Simulation summary

the reaction Rh(C2H5)Cl2* → Rh(C2H4)Cl2* + H* on Rh(111) by optB88-vdW//rev-vdW-DF2 (remark: this method puts whole depositions too far uphill) → energy of reaction with all species adsorbed separately -0.34 eV
gaseous RuO2(OH)2⁻, doublet, anion of: dihydroxodioxoruthenium by ωB97X-D3(BJ) → minimum Hirshfeld spin population on an OH ligand 0.00, maximum Hirshfeld spin population on a single hydroxo ligand 0.01
beta-Ga2O3 [C2/m], interstitial O, charge -1, spin 1/2, about Ci symmetry, nucleus: Ga with 6 O at 1.93 to 2.15 Å, 2.53 Å from the atom with the most spin, mean of 2 alike by PBEsol on HSE06 geometries (remark: this charge is never the stable one) → CQ(⁶⁹Ga) 19.4 MHz, atomic spin population (Voronoi partitioning) -0.003 electrons
Mo(s) formation from Mo(CH2CHCH2)4(g) and 2 CH3CH(CH3)OH(g) with 2 CH3C(CH3)O(g) and 4 CH3CHCH2(g) as by-products by optB88-vdW//rev-vdW-DF2 (remark: this method missed its lab check, putting depositions too far uphill) → ΔEel for the reaction -0.65 eV, Gibbs free energy change at 200 °C for gaseous reactants and products each at 1 bar -4.00 eV, Gibbs free energy change at 300 °C for gaseous reactants and products each at 1 bar -4.63 eV, Gibbs free energy change at 400 °C for gaseous reactants and products each at 1 bar -5.26 eV
gaseous RhF(CO)2, name: dicarbonylfluororhodium by ωB97X-D3(BJ) → q_Hirshfeld(Rh) 0.37 e, q_Hirshfeld(F) -0.37 e, Hirshfeld q_min(CO ligand) -0.03 e, highest net charge on an individual carbonyl ligand from Hirshfeld population analysis 0.03 e
amorphous gallium-zinc oxide (1:2 Ga:Zn), O atom (of a hydroxyl; neighbours Zn at 2.06 Å (which has 4 O), Zn at 2.21 Å (4 O), Zn at 2.30 Å (5 O); H at 0.973 Å; 0.97 Å from the defect) at interstitial H (charge +1; as a hydroxyl; nearest metals Zn at 2.5 Å, Zn at 2.5 Å, Zn at 2.7 Å, Zn at 2.9 Å and Zn at 3.2 Å) by HSE06 ΔSCF on r2SCAN geometries (remark: a learned potential made the glass; includes a lasting rearrangement of the glass; without the cell's charged background, about 0.2 eV higher per unit of positive charge) → O 1s binding energy relative to the average for oxygen in the defect-free film 1.05 eV
conversion of adsorbed Ir(CH2CHCH2)(CO)3 and adsorbed oxygen into adsorbed Ir(CH2CHCH)(CO)3 and adsorbed OH on Ir(211) by optB88-vdW//rev-vdW-DF2 (remark: this method puts whole depositions too far uphill) → energy of reaction with all species adsorbed separately -0.75 eV
InF3(01-12), reaction In* + F* + SiCl4(g) → InCl* + SiFCl3(g) at a top In atom (originally bonded to 6 F), 1.17 nm² cell by rev-vdW-DF2//r2SCAN+rVV10 (remark: not checked against measurements) → reaction energy of the ligand's uptake -0.83 eV
monoclinic HfO2 [P2_1/c], Hf-site W (W_Hf), charge -1, spin 3/2, about C1 symmetry, nucleus: W with 7 O at 2.03 to 2.72 Å, part of the defect and with the most spin by r2SCAN on HSE06 geometries → atomic spin population (Voronoi partitioning) 2.200 electrons
perovskite SrTiO3 with 1 Zn_Ti and 2 Nb_Ti substitutions in 8 formula units, lowest arrangement found, stress-free, space group P1, pseudocubic axes a ≤ b ≤ c, single domain at 0 K and fixed strain by PBEsol (remark: the same calculation in r2SCAN+rVV10 missed its lab check; functionals give different space groups; seems to include a switch that may be irreversible; the cell is polar, so this may be a frozen ferroelectric's response; omits the quantum motion that keeps real SrTiO3 non-polar) → large-signal permittivity along a over ±1 MV/cm 196, induced polarization along the a axis at 1 MV/cm for the stiffer field polarity 10.66 μC cm⁻², energy stored per unit volume at 1 MV/cm along a, in the less easily polarised sense 4.08 J/cm³, induced polarization along the a axis at 1 MV/cm for the softer field polarity 23.87 μC cm⁻², dielectric energy density under 1 MV/cm applied in the more polarizable sense along a 3.90 J/cm³
addition reaction MoO2F2 + CH3OH → MoO(CH3O)(OH)F2 in the gas phase by CCSD(T)//ωB97X-D3(BJ) (remark: not checked against measurements; its basis overbinds saddles with such heavy atoms, so the barrier is probably too low) → singlet TS enthalpy relative to isolated reactants (T = 298 K) 49.8 kJ/mol
a shorted capacitor of wurtzite GaN (0001) between NiAl(110) electrodes, 8 cation planes thick, CsCl-type NiAl strained to fit the film, abrupt single-domain model by r2SCAN+rVV10 (remark: the same calculation in HSE06 missed its lab check; a band edge is near the Fermi level in r2SCAN+rVV10, so carriers may spill into the film; in GaN, electron barriers came out too high and hole barriers too low) → n-type Schottky barrier with polarisation pointing away from the interface 0.29 eV, electron barrier Φe at the interface with positive bound polarization charge 1.15 eV, Φp (P pointing away from the interface) 2.02 eV, hole barrier height for polarization directed toward the interface 1.16 eV